Computed values

* MgCdSn2As4 (space group I-4): r2SCAN+rVV10 phonon free energy at 50 K 28 meV atom⁻¹, phonon free energy at 100 K 23 meV atom⁻¹, phonon free energy at 200 K 1 meV atom⁻¹, phonon free energy at 298 K -32 meV atom⁻¹, phonon free energy at 600 K -177 meV atom⁻¹, phonon free energy at 1000 K -429 meV atom⁻¹